dried a-SiO2 with strained, exposed Si sites and 1.4 free OH/nm², reaction Ru(EtCp)2 → RuC14H17* + H* (Ru(EtCp)2 = bis(ethylcyclopentadienyl)ruthenium) at a full inhibitor layer of aniline (bound by aniline → C6H6N* + H*; 1.4 per nm²), less one molecule per cell,, 1.45 nm² supercell, gas pressure 10 Pa | transition-state theory on ωB97M-V//r2SCAN+rVV10 (remark: not checked against measurements; an unconfirmed saddle; one patch of a glass that a learned potential made; the slab has a lower form; with estimated vibrations) | log kb (base 10, backward reaction, s⁻¹) at 250 °C -5.3 | log10 of the reactive sticking probability at 250 °C -5.8
non-crystalline HfO2 with 6.7 surface OH groups per square nanometer, reaction O-H* + Hf(NMe2)4 → O-Hf(NMe2)3* + HNMe2 (Hf(NMe2)4 = tetrakis(dimethylamido)hafnium) at a full inhibitor layer of pyrrole (bound by pyrrole + OH* → C4H4N* + H2O; 3.3 per nm²), less one molecule per cell,, 1.19 nm² supercell, gas pressure 10 Pa | transition-state theory on ωB97M-V//r2SCAN+rVV10 (remark: not checked against measurements; one patch of a glass that a learned potential made; the top may be a constrained point on the way into the layer; with estimated vibrations) | log10 of the forward rate constant from the adsorbed state (s⁻¹) at 250 °C 6.5 | log kb (base 10, backward reaction, s⁻¹) at 250 °C -0.7 | log10 of the reactive sticking probability at 250 °C -0.6
bare W(110), reaction [C6H6N]* + Si(OH)(OtBu)3 → OH* + [C6H6N]Si(OtBu)3* (Si(OH)(OtBu)3 = tris(tert-butoxy)(hydroxy)silane) at a full inhibitor layer of aniline (bound by aniline → C6H6N* + ½ H2; 2.7 per nm²), 1.48 nm² cell, gas at 10 Pa | transition-state theory on optB88-vdW//r2SCAN+rVV10 (remark: not checked against measurements; an unconfirmed saddle; with estimated vibrations) | Arrhenius activation energy for reaction from the adsorbed state (250 °C) 1.52 eV | log10 of the forward rate constant from the adsorbed state (s⁻¹) at 250 °C -3.1 | log kb (base 10, backward reaction, s⁻¹) at 250 °C 1.3 | base-10 logarithm of the per-site forward rate in s⁻¹ at 250 °C, assuming no reverse reaction -7.1
amorphous Si3N4 with 4.3×10¹⁴ cm⁻² NH2 and 4.3×10¹⁴ cm⁻² NH, reaction N-H* + Ru(EtCp)2 → N-Ru(EtCp)* + EtCpH (Ru(EtCp)2 = bis(ethylcyclopentadienyl)ruthenium) at a full inhibitor layer of phenol (bound by phenol → C6H5O* + H*; 1.7 per nm²), 1.16 nm² supercell, gas pressure 10 Pa | transition-state theory on r2SCAN+rVV10 (remark: not checked against measurements; its edge-sharing tetrahedra may be unusually reactive; one patch of a glass that a learned potential made; the slab has a lower form; with estimated vibrations) | Arrhenius activation energy for reaction from the adsorbed state (250 °C) 2.63 eV | log10 of the prefactor of the reaction from the adsorbed state in s⁻¹ at 250 °C 12.9 | log10 of the forward rate constant from the adsorbed state (s⁻¹) at 250 °C -12.4 | log kb (base 10, backward reaction, s⁻¹) at 250 °C 7.3 | Arrhenius desorption energy E_des of the gaseous product, T = 250 °C 0.82 eV | lg(A/s⁻¹), desorption of the gaseous product, T = 250 °C 18.4
bare Mo(110), reaction Al(iBu)3 → C12H26Al* + H* (by C-H scission; Al(iBu)3 = triisobutylaluminium) at a full inhibitor layer of aniline (bound by aniline → C6H6N* + ½ H2; 2.6 per nm²), 1.54 nm² cell, gas at 10 Pa | transition-state theory on optB88-vdW//r2SCAN+rVV10 (remark: not checked against measurements; from a constrained structure, not a true saddle; the final products' energy is unknown; with estimated vibrations) | log10 of the site-normalized net reaction rate in s⁻¹ at 150 °C, with competing channels neglected -26.6 | log10 of the site-normalized net reaction rate in s⁻¹ at 250 °C, with competing channels neglected -22.2 | log10 of the site-normalized net reaction rate in s⁻¹ at 350 °C, with competing channels neglected -19.2
clean copper (111) surface, reaction [C6H6N]* + TiI4 → I* + [C6H6N]TiI3 at a full inhibitor layer of aniline (bound by aniline → C6H6N* + ½ H2; 5.4 per nm²), less one molecule per cell,, 1.48 nm² supercell, gas pressure 10 Pa | transition-state theory on rev-vdW-DF2//r2SCAN+rVV10 (remark: not checked against measurements; a lower path may exist; from a constrained structure, not a true saddle; with estimated vibrations) | log10 of the forward rate constant from the adsorbed state (s⁻¹) at 400 °C -6.0
bare TiN(100) surface, TiI4 adsorbed on a full inhibitor layer of aniline (bound by aniline → C6H6N* + ½ H2; 4.5 per nm²), less one molecule per cell,, supercell area of 1.78 nm² | r2SCAN+rVV10 (remark: not checked against measurements) | adsorption energy for molecular (undissociated) adsorption, negative if favourable -0.72 eV
hydrogen-passivated Si0.5Ge0.5(100)-(2×1) surface with a single H on every dimer atom, reaction Ge-H* + MoO2Cl2 → Ge-Cl* + MoHO2Cl, 1.22 nm² supercell, gas pressure 10 Pa | transition-state theory on rev-vdW-DF2//r2SCAN+rVV10 (remark: this method missed its lab check on sticking probabilities; one random arrangement of the alloy) | log10 of the site-normalized net reaction rate in s⁻¹ at 150 °C, with competing channels neglected -5.8 | log10 of the site-normalized net reaction rate in s⁻¹ at 250 °C, with competing channels neglected -4.8 | log10 of the site-normalized net reaction rate in s⁻¹ at 350 °C, with competing channels neglected -4.1 | log10 of the site-normalized net reaction rate in s⁻¹ at 450 °C, with competing channels neglected -3.5
(0001)-oriented wurtzite ZnO with a hydroxyl-terminated surface carrying 5.6 bridged OH groups/nm², reaction O-[C3H9Si]* + MoCl5 → O-MoCl4* + [C3H9Si]Cl at a full inhibitor layer of (dimethylamino)trimethylsilane (bound by SiMe3(NMe2) + H* → SiC3H9* + C2H7N; 2.8 per nm²), 1.44 nm² supercell, gas pressure 10 Pa | transition-state theory on HSE06-D3(BJ)//r2SCAN+rVV10 (remark: not checked against measurements; a surface atom is drawn up, over an unknown barrier; from a constrained structure, not a true saddle; its electronic state is in doubt; may be too low, as electrons probably enter the slab's coarsely sampled conduction band; other bonds change too; the polar slab has an unscreened field; the top may be a constrained point on the way into the layer; with estimated vibrations) | log10 of the site-normalized net reaction rate in s⁻¹ at 250 °C, with competing channels neglected -14.9 | log10 of the site-normalized net reaction rate in s⁻¹ at 400 °C, with competing channels neglected -11.9 | log10 of the site-normalized net reaction rate in s⁻¹ at 550 °C, with competing channels neglected -9.9
amorphous Al2O3 with 7.2 OH per nm², carrying the product of O-H* + MoCp2H2 → O-MoH2(C5H5)* + CpH, reaction MoH2(C5H5)* + H2 → MoH3* + CpH, 1.11 nm² cell | rev-vdW-DF2//r2SCAN+rVV10 (remark: not checked against measurements; a lower path may exist; a spin crossing wasn't calculated; one patch of a glass that a learned potential made; the slab has a lower form) | Ea from the adsorbed state 1.32 eV | ETS relative to the separated reactants 1.22 eV
clean (001) surface of C54-TiSi2, reaction C2H5O* → C2H5* + O* at a full inhibitor layer of ethanol (bound by EtOH → C2H5O* + H*; 5.1 per nm²), supercell area of 1.57 nm² | transition-state theory on rev-vdW-DF2//r2SCAN+rVV10 (remark: r2SCAN+rVV10 missed its lab check on layers' densities and losses; a lower path may exist; other bonds change too; the slab has a lower form; with estimated vibrations) | log10 of the forward rate constant in s⁻¹ at 250 °C -1.7
hydroxylated hexagonal La2O3(0001) (10.0 OH/nm²), reaction O-H* + Ru(EtCp)2 → O-Ru(EtCp)* + EtCpH (Ru(EtCp)2 = bis(ethylcyclopentadienyl)ruthenium) at a full inhibitor layer of butanethiol (bound by BuSH + OH* → C4H9S* + H2O; 5.8 per nm²), less one molecule per cell,, supercell area of 1.20 nm² | HSE06-D3(BJ)//r2SCAN+rVV10 (remark: not checked against measurements; from a constrained structure, not a true saddle; the slab has a lower form; the surface has many forms, and lower ones may exist) | ETS relative to the separated reactants 6.40 eV | Ea from the adsorbed state 7.20 eV | transition-state energy difference between the inhibited and uninhibited surfaces (inhibited − uninhibited, each at its best site) 5.08 eV
model native oxide of W: a-WO3, 4.1 OH nm⁻², reaction [C4H9O3P]H* + Ru(EtCp)2 → [C4H9O3P]Ru(EtCp)* + EtCpH (Ru(EtCp)2 = bis(ethylcyclopentadienyl)ruthenium) at a full inhibitor layer of butylphosphonic acid (bound by BuPO3H2 + OH* → PC4H10O3* + H2O; 1.4 per nm²), 1.46 nm² supercell, gas pressure 10 Pa | transition-state theory on optB88-vdW//r2SCAN+rVV10 (remark: not checked against measurements; an electron may have moved between the precursor and the surface; its electronic state is in doubt; may be too low, as electrons probably enter the slab's coarsely sampled conduction band; one patch of a glass that a learned potential made; with estimated vibrations) | log10 of the site-normalized net reaction rate in s⁻¹ at 150 °C, with competing channels neglected -15.0
Ru(0001) with a (2×2) overlayer of 0.25 ML O in hcp hollow sites, MoCl5 adsorbed on a full inhibitor layer of (dimethylamino)trimethylsilane (bound by SiMe3(NMe2) → SiC3H9* + C2H6N*; 1.1 per nm²), supercell area of 1.76 nm² | r2SCAN+rVV10 (remark: the inhibitors move aside, over an unknown barrier) | d_min(Cl_molecule–Ru_surface) 2.41 angstrom | d_min(Mo_molecule–Ru_surface) 2.78 angstrom | d_min(Mo_molecule–O_surface) 2.08 angstrom | z(Mo, precursor) − z(top heavy atom, undisturbed layer) -1.3 angstrom | q_Bader of the adsorbed molecule -0.97 e